First-principles data

Calculations on BaMg16Zn15Te32 [I-42m, no. 121] with HSEsol yield a ΔH_f of -0.81 eV per atom.
With DFT-HSE06, we obtain for SrLaBiTe [F-43m, no. 216] a computed direct gap E_g^dir of 0.71 eV and a computed SOC-corrected band gap of 0.22 eV.
Calculations on La2CdAsP3 [P2_1, no. 4] with G0W0 from r2SCAN (with r2SCAN's spin-orbit coupling added) yield a minimum vertical band gap from one-shot GW with spin-orbit coupling of 0.72 eV and a computed E_g,dir − E_g (G0W0+SOC) of 0.32 eV.
Calculations on the (010) surface of WO2 [P21] with r2SCAN+U (remark: may be polar) yield a surface energy σ of 1.83 J/m^2.